Task: estimate the RPBE result for a rhenium dopant on a nickel site in B2 NiAl (space group Pm3̄m) (remark: not checked against measurements).
Answer: relaxation volume 6.0 Å³, slope of the formation energy with tensile biaxial strain in the (001) plane -38 meV/% and slope of the formation energy with tensile strain under uniaxial stress along [100] -12 meV/%

Q: What does self-consistent HSE06 on r2SCAN+rVV10 geometries give for an orthorhombic (Pca2_1) Hf₀.₅Zr₀.₅O₂(001) ferroelectric capacitor with W-terminated WN(0001) electrodes at zero bias (8 cation planes thick, ordered alloy, NiAs-type WN strained to fit the film, abrupt single-domain model, polarization counted from cubic fluorite) (remark: the same calculation in HSE06 missed its lab check; the electrode is strained by up to 7.2%; a hybrid is unreliable in the metal)?
A: The electron barrier (interface that the polarization points away from) is 2.51 eV, the electron barrier (interface that the polarization points toward) is 2.51 eV, the hole barrier (interface that the polarization points away from) is 3.27 eV and the hole barrier (interface that the polarization points toward) is 3.28 eV.

Task: estimate the r2SCAN+rVV10 on rescaled rev-vdW-DF2 geometries result for Pt in place of one Al atom 5.4 Å below the Al-terminated Al3Ti(110) surface (remark: the same calculation in rev-vdW-DF2 missed its lab check on pure metals).
Answer: substitution energy (Pt taken from solid Pt, Al returned to solid Al) -0.83 eV

Task: estimate the r2SCAN+rVV10 result for a single molybdenum adatom on the (111) surface of iridium with quarter-monolayer iodine coverage (remark: this method missed its lab check on metal adatoms; the adatom is metastable, as it's lower once it enters or rearranges the surface; the slab's magnetism may be an artefact; the added element's arrangement is assumed).
Answer: adsorption energy from the free atom (negative if bound) -5.335 eV

Task: estimate the r2SCAN+rVV10 result for La- and Nb-codoped o-ZrO₂ (Pca2₁), La at 12.5% and Nb at 12.5% of the cation sublattice (stress-free, one quasi-random Zr24La4Nb4O64 cell) (remark: not checked against measurements; the polar phase is strongly distorted).
Answer: lattice constant a 5.363 Å, lattice constant b 5.127 Å and lattice constant c 5.174 Å

Task: estimate the transition-state theory on rev-vdW-DF2//r2SCAN+rVV10 (no better than guessing on published processes) result for the initial uptake of (1-ethyl-1,4-cyclohexadiene)(ethylbenzene)ruthenium after the inhibitor pyridine (100 Pa; a layer with a one-molecule gap in each cell wherever it stays) on bare (100)-oriented TiN relative to amorphous Si₃N₄ with surface group densities of 4.3 nm⁻² for NH₂ and 4.3 nm⁻² for NH (precursor at 10 Pa) (remark: this method missed its lab check on sticking probabilities; first steps on ideal surfaces, not a film's selectivity; one patch of a glass that a learned potential made; the limits are for a further step that takes 1 s or no time; the slab has a lower form; this approach missed its lab check on selectivity; uptake on Si3N4 is rough; uptake on TiN(100) may be too low).
Answer: lower limit of log10 of the uptake rate on TiN(100) over that on Si3N4 (150 °C) -38.8, lower limit of log10 of the uptake rate on TiN(100) over that on Si3N4 (250 °C) -31.1, lower limit of log10 of the uptake rate on TiN(100) over that on Si3N4 (350 °C) -25.9, upper limit of log10 of the uptake rate on TiN(100) over that on Si3N4 (150 °C) -32.7, upper limit of log10 of the uptake rate on TiN(100) over that on Si3N4 (250 °C) -26.9 and upper limit of log10 of the uptake rate on TiN(100) over that on Si3N4 (350 °C) -23.0

Q: What does ωB97X-D3(BJ) give for gaseous AlHF⁻ (singlet, anion of: fluorohydridoaluminium)?
A: The zero-point energy is 0.166 eV.

Q: What does RPBE//rev-vdW-DF2 give for the reaction cyclo[C(CHC)CHCHCHCHCH]* + O* → cyclo[C(CHC)CHCCHCHCH]* + OH* on Ru(0001)?
A: The activation barrier from the separately adsorbed reactants is 1.86 eV.

Q: What does PBE0-D3(BJ)//ωB97X-D3(BJ) give for the gas-phase dissociative ionization e⁻ + BMe(OiPr) → BMe⁺ + OiPr + 2 e⁻ (remark: not checked against measurements)?
A: The thermochemical threshold energy at 0 K is 13.42 eV.

Q: What does PBEsol ΔSCF on r2SCAN+rVV10 geometries give for a C atom (in C13H17HfO; bonded to 3 H and C; 3.8 Å above the adsorbate-free surface's top heavy atom) of the adsorbed product of the step Si-H* + Hf(MeCp)2Me(OMe) → Si-Hf(MeCp)2(OMe)* + CH4 on H-terminated Si(100)-(2×1) (one H per dimer atom) (coverage 0.85 per nm²) (remark: not checked against measurements; the product may have lower forms)?
A: The core-level C 1s binding-energy shift (relative to C bonded to 3 H and C in gaseous Hf(MeCp)2Me(OMe)) is -0.36 eV.

Q: What does scalar-relativistic LDA give for the Ar–Ag pair (neutral atoms, isolated) (lowest electronic state found, relative to the separate atoms) (remark: not checked against measurements)?
A: The interaction energy (0.6 Å apart) is 880.5 eV, the interaction energy (0.7 Å apart) is 524.9 eV, the interaction energy (0.8 Å apart) is 310.0 eV, the interaction energy (0.9 Å apart) is 188.5 eV, the interaction energy (1 Å apart) is 119.0 eV and the interaction energy (1.1 Å apart) is 77.30 eV.

Q: What does PW6B95-D3(BJ)//ωB97X-D3(BJ) give for the gas-phase reaction MoOCl4 + SiF(OSiH3)3 → MoOCl3F + SiCl(OSiH3)3 (second reactant: a molecular model of a fluoride; surface modeled: silica) (remark: not checked against measurements)?
A: The reaction enthalpy at 298 K is 43.9 kJ/mol.